Computed values

Task: estimate the GGA-PBEsol result for ordered AuAlSe₀.₅S₁.₅ (P1, No. 1) (remark: doubtful).
Answer: static dielectric constant 14

Task: estimate the GGA-PBEsol result for Sr₂CaRuO₆ (I4/m, No. 87).
Answer: cell volume per atom 13 A^3/atom

Task: estimate the r²SCAN result for Ca2MgTe3 (Cmcm).
Answer: m_h* (harmonic average over directions) 0.379 m_0 and maximum zone-centre vibrational frequency of the computational cell 245.6 1/cm

Q: What does r2SCAN+rVV10 give for FeCo2AlC (P4/mmm)?
A: The net spin moment is 0.8 μ_B/atom.

Q: What does GGA-PBEsol give for ordered Cd₀.₅Mg₀.₅S (R3m, No. 160)?
A: The cell volume per atom is 24 A^3/atom.

Q: What does mBEEF give for InGeBiS (P3m1, No. 156) (remark: doubtful)?
A: The m_h* (harmonic average over directions) is 0.425 m_0.

Task: estimate the WC result for SrBiS₂Cl (C2/m, No. 12).
Answer: computed direct gap E_g,dir 2.044 eV

Task: estimate the GGA-PBEsol result for AuBGeO₄ (I4̄, No. 82).
Answer: formation energy -1.4 eV per atom

Q: What does HSE give for CaAg2SnSe4 (I-4) (remark: doubtful: it includes the strain energy of another functional's geometry)?
A: The formation energy is -0.7 eV per atom.

Task: estimate the DFT-LDA result for La₃ZnIn₂ (P4/mmm, No. 123).
Answer: cell volume per atom 27 A^3/atom

Q: What does BEEF-vdW give for ordered YCuSnSe₂.₅S₀.₅ (P1, No. 1) (remark: doubtful: this method may have relaxed the cell to another structure than the given one)?
A: The m_h* (harmonic average over directions) is 1.398 m_0.

Q: What does TPSSh give for Tl3SbSe3 (R3m)?
A: The computed VBM–CBM gap is 1.4 eV.